isolated slab with 2 metal-atom layers built from bulk ferroelectric Pca21 HfO2 in the (100) orientation, top and bottom surfaces each with 2 adsorbed H2O per 25 Å² cell, polar direction c
functional: LDA on r2SCAN+rVV10 geometries
remark: not checked against measurements; sensitive to the arrangement of H
magnitude of the difference between its faces' vacuum levels: 0.00 eV

a free-standing (011) film of 8 cation layers cut from non-polar orthorhombic (Pbcn) ZrO2, indexed on a 5.0 × 5.6 × 5.2 Å cell, with 3 H2O taken up on each face per 38 Å² cell
functional: LDA on r2SCAN+rVV10 geometries
remark: not checked against measurements; the Pbcn crystal isn't quite a minimum; sensitive to the arrangement of H
magnitude of the difference between its faces' vacuum levels: 0.50 eV

a free-standing (110) film of 8 cation layers cut from polar orthorhombic (Pca21) Hf0.5Zr0.5O2, polar axis c, Hf and Zr in alternate planes, with 1 H2O taken up on each face per 37 Å² cell
functional: r2SCAN+rVV10
remark: not checked against measurements; sensitive to the arrangement of H
magnitude of the difference between its faces' vacuum levels: 0.01 eV
change in ionisation energy from the bare film (from the bulk band edge, mean of both faces): 0.27 eV

freestanding Ga2O3 membrane with (001) faces and 6 cation layers, taken from the β polymorph (C2/m), 2×1 slab with H2O adsorbed on both sides, 2 per 37 Å² on each, indexed to a 12.2 × 3.0 × 5.8 Å cell
functional: LDA on r2SCAN+rVV10 geometries
remark: not checked against measurements; sensitive to the arrangement of H
magnitude of the difference between its faces' vacuum levels: 0.00 eV

unsupported ultrathin film of rutile-phase SnO2 (P42/mnm) consisting of 6 cation planes parallel to (101), with 1 adsorbed NH3 per face in a 27 Å² surface unit cell
functional: r2SCAN+rVV10
remark: not checked against measurements; sensitive to the arrangement of H
magnitude of the difference between its faces' vacuum levels: 0.00 eV
change in ionisation energy from the bare film (from the bulk band edge, mean of both faces): -2.47 eV